First-principles data

[MS-PBEl] O8Sr2W3 [C2/m]: density of states N(E) averaged over approximately EF ± 0.4 eV = 0.134 states/eV per atom
[LDA (VWN)] S8W3Zr [P-6m2], on the lattice of W3VS8: density of states N(E) averaged over approximately EF ± 0.4 eV = 0.153 states/eV per atom
[SG4] C10H4Bi2S2 [P21/c], +1% biaxial strain in the (001) plane: density of states N(E) averaged over approximately EF ± 0.4 eV = 0.099 states/eV per atom
[DFT (PBEsol)] Cu4Ge4La3 [I-43m]: density of states N(E) averaged over approximately EF ± 0.4 eV = 0.554 states/eV per atom